In the lab, CsLaS2 (R-3m) shows a = 4.306, c = 24.08 Å (α-NaFeO2 type, X-ray diffraction). Calculations on CsLaS₂ [R3̄m] with DFT (PBEsol) yield a lattice constant a of 4.284 Å, a lattice constant c of 23.79 Å, a density of 4.425 g/cm³, a mean distance to the nearest neighbour of 3.041 Å and a mean distance from Cs to its 6 nearest neighbours of 3.497 Å.

Calculations on CaF2-type cobalt disilicide (uniaxial [001] strain of +1.5%) with GFN1-xTB (tight binding) (remark: without LO-TO splitting) yield a highest zone-center phonon of 338 cm-1.